Q: What does r2SCAN+rVV10 give for the band of the rock of CH3 bonded to N (mixed with the antisymmetric deformation of CH3 bonded to N; the highest in wavenumber of 5 such; one mode per cell) at the reacting site after the step O-H* + SiMe2(NMe2)2 → O-SiMe(NMe2)2* + CH4 on α-cristobalite SiO2(101) with 4.9 single silanols per nm² (1.6 nm² cell) (remark: such values missed their lab check in r2SCAN+rVV10; the product may have lower forms)?
A: The ω_harm is 1326 cm⁻¹ and the harmonic wavenumber after deuteration (H → D) is 1256 cm⁻¹.

Q: What does r2SCAN give for the N–C complex (N_i–C_Si) in diamond cubic elemental silicon (Fd-3m) (charge +1, Cs symmetry, local vibrational mode: the 2nd highest of 5)?
A: The harmonic vibrational wavenumber is 756 cm⁻¹, the harmonic mode frequency ω (64-site supercell, Brillouin zone sampled at one point) is 756 cm⁻¹ and the harmonic LVM frequency (defect nitrogen as ¹⁵N instead of ¹⁴N) is 736 cm⁻¹.